Computed values

formula	space group	case	theory	remark	result
amorphous phase of GeSe	-	one H2O molecule, min.-energy site, 1 cell, d(center–nearest atom) = 3.1 Å in pristine glass, min. contact d(O···Ge) = 3.01 Å	r2SCAN on r2SCAN+rVV10 geometries	not checked against measurements; a learned potential made the glass	solution energy (relative to the free gas, negative if bound) -0.47 eV
a-In-Ga-O (cation ratio In:Ga = 1:2)	-	O atom (of a hydroxyl; neighbours Ga at 1.88 Å (which has 5 O), Ga at 1.88 Å (5 O); H at 0.977 Å; 0.98 Å from the defect) at interstitial H (charge -1; as a hydroxyl; nearest metals Ga at 2.4 Å, Ga at 2.4 Å, Ga at 2.5 Å, In at 2.6 Å and Ga at 3.1 Å)	r²SCAN	not checked against measurements; a learned potential made the glass; metals trap two of the electrons, and in HSE06 such forms are almost never as stable as charge +1; includes a lasting rearrangement of the glass; without the cell's charged background, about 0.2 eV higher per unit of positive charge; with the core hole its sign may differ	O 1s binding energy shift in the initial-state approximation, relative to the O mean in the pristine film 0.09 eV; initial-state O 1s core-level binding energy shift relative to the same atom in the defect-free structure -0.52 eV
alpha-quartz silicon dioxide	-	(C_O + As_Si) complex, total magnetization (μB): 1 for q = 0, 0 for q = -1	HISS	it has rearranged away from the named sites; such barriers missed their lab check, and real ones can be far lower	electron capture barrier E_b (classical, CCD, initial charge state q = 0) 0.54 eV; Marcus barrier for conduction-band electron capture by the 0 charge state 0.53 eV
amorphous InGaZnO4 with 6.9 OH per nm²	-	Cl atom (in AlCl; bonded to Al; accepting an H bond from O) of the adsorbed product of the step O-H* + O-AlMeCl* → (O)2AlCl* + CH4 (earlier: AlMe2Cl monomer binds at O-H and loses Me as CH4), coverage 0.86 per nm²	r2SCAN on r2SCAN+rVV10 geometries	one small patch, and a learned potential made the glass; the surface is metastable, as it has a lower form; the product may have lower forms	Cl Bader charge (ground state) -0.81 e; q_Bader(Cl) with the core hole (hole charge included) 0.02 e; adsorbate Bader electron gain in the core-hole state (overstates charge transfer) 0.17
wurtzite AlN	P63mc	O on N's site next to Zr on Al's site, charge 0, spin 1, about Cs symmetry	r2SCAN on HSE06 geometries	the ground state is unsure	net spin magnetization summed over all Al sites 0.45 electrons; net spin magnetization summed over all N sites 0.40 electrons; net spin magnetization summed over all O sites 0.12 electrons; net spin magnetization summed over all Zr sites 1.03 electrons
a-In-Zn-O (cation ratio In:Zn = 1:5)	-	Zn atom (bonded to 4 O; 2.93 Å from the defect) at interstitial H (charge +1; as a hydroxyl; nearest metals Zn at 2.2 Å, Zn at 2.4 Å, Zn at 2.6 Å, Zn at 2.7 Å and In at 2.8 Å)	HSE06 on r2SCAN geometries	such values missed their lab check; a learned potential made the glass	zinc-67 quadrupolar coupling C_Q 20.8 MHz
cubic tungsten mononitride (WN)	Pm3̄m	Na_W center	optB86b-vdW on r2SCAN geometries	not checked against measurements	heat of solution of sodium (references: bulk Na and bulk W) 3.58 eV
Mo at the Σ3 (112)[11̄0] symmetric tilt grain boundary (coherent twin) in bcc W	-	substitutional at W site, 2.71 solute atoms/nm²	PBEsol + Landauer transport	the same calculation in r2SCAN missed its lab check on pure metals' clean boundaries; may not be converged	solute-induced increase in specific grain boundary resistance -0.003 fΩ m²; ASR (area-specific resistance) 0.961 fΩ m²; average electron reflection coefficient 46.9 %; area-normalized Landauer conductance 0.4886 ×10¹⁵ S/m²